First-principles data

Task: estimate the rev-vdW-DF2 result for NbTi2C3 (space group P-3m1).
Answer: DOS near EF (about ±0.2 eV) 0.283 states/eV per atom

Q: What does HSE06 give for a slab model of the (110) surface of V5Cr3 (thickness of about 8 Å, with substitution of the outermost Cr by Ti) (remark: doubtful)?
A: The DOS near EF (about ±0.2 eV) is 0.804 states/eV per atom.

Q: What does HSE06 give for a neutral As vacancy (site 3 of 7) in In3GaAl3As7 (space group Imm2) (28-atom cell)?
A: The calculated largest energy gap near the Fermi level is 0.378 eV and the calculated energy of the lowest unoccupied state relative to the highest occupied state is 0.000 eV.

Task: estimate the r²SCAN result for a Li-for-Sn substitution (LiSn) in stannite-type CZTSe (1-in-4 replacement).
Answer: lattice constant a 5.634 Å, lattice constant c 11.46 Å, average distance from the impurity site to the 4 nearest atoms 2.470 Å and change in average atomic volume -1.653 %

Task: estimate the GGA-PBEsol result for ThPtIn (space group P-62m).
Answer: DOS near EF (about ±0.4 eV) 0.503 states/eV per atom

Q: What does LDA give for a neutral Sb vacancy (next to 8 Cs and 3 Rb) in Cs4RbKSb2 (space group P-6m2) (32-atom cell, from the pure elements) (remark: doubtful: it includes the strain energy of another functional's geometry)?
A: The formation energy E_f is 2.96 eV.

Task: estimate the SevenNet-0 (machine-learned potential) result for Sc4RuZn (space group P4/mmm) (remark: doubtful: it relaxed to a cell whose proportions differ from the given one's by over 8%).
Answer: mean atomic volume 19.8 Å3/atom

Q: What does r²SCAN give for Ru4Co (space group R-3m)?
A: The net magnetic moment μ is 0.48 Bohr magnetons per atom.

Task: estimate the GGA-PBEsol result for the (010) face of Lu2Zr2O7 (space group C2/m) (film thickness 9.2 Å).
Answer: calculated Eg (direct) 3.547 eV

Q: What does r²SCAN give for Mg6Ir2Ag (space group P-3m1)?
A: The DOS near EF (about ±0.2 eV) is 0.406 states/eV per atom.

Q: What does GGA-PBEsol give for the (100) surface of perovskite SrIrO3 (space group Pnma) (8.4 Å film) (remark: doubtful: the cells may differ in a second way, such as a distortion that only some of them made, so their differences needn't come from the stated change)?
A: The DOS near EF (about ±0.2 eV) is 0.600 states/eV per atom.

Q: What does r²SCAN give for a neutral missing Mg atom (VMg) in MgRhCu2 (space group P4/mmm) (vs. pure elements, 32 atoms/cell)?
A: The formation energy E_f is 2.70 eV.

Q: What does r²SCAN give for the (110) surface of RhAg3Zn4 (space group P4/mmm) (4.3 Å film)?
A: The surface energy is 1.16 J m⁻².

Q: What does HSE06 give for the (010) surface of RbO2F2 (space group C2/m) (6.6 Å film) (remark: doubtful: the cells may differ in a second way, such as a distortion that only some of them made, so their differences needn't come from the stated change)?
A: The WF is 6.58 eV.

Task: estimate the r²SCAN result for CaMo2O4 (space group Cmcm).
Answer: lattice constant a 3.303 Å, unit-cell edge length b 9.439 Å and lattice constant c 10.14 Å

Task: estimate the HSE06 result for a neutral missing In atom (VIn) in Au3Ag2In (space group P-6m2) (simulation box of 24 atoms) (remark: doubtful).
Answer: DOS near EF (about ±0.4 eV) 0.282 states/eV per atom